{"compound": "cubic GdRuZn2", "space_group": "Fm-3m, no. 225", "method": "DFT (r2SCAN)", "density [g/cm³]": 9.39, "energy above competing phases [meV/atom]": 241, "cohesive energy [eV/atom]": 3.41, "states at Fermi level [per eV per atom]": 0.77}
{"compound": "NiAuF6", "space_group": "R-3", "method": "r2SCAN+U", "density [g/cm³]": 6.12, "energy above competing phases [meV/atom]": 6}
{"compound": "hexagonal LaPtSb", "space_group": "P63mc, no. 186", "method": "hybrid DFT (HSE06)", "density [g/cm³]": 10.01}
{"compound": "monoclinic RbAg2NbS4", "space_group": "C2, no. 5", "method": "r2SCAN+rVV10", "density [g/cm³]": 3.93, "energy above competing phases [meV/atom]": 55, "cohesive energy [eV/atom]": 4.10}